First-principles data

BiSbTe3 [R3m] was studied in HSE06, where its calculated VBM–CBM gap equals 0.48 eV.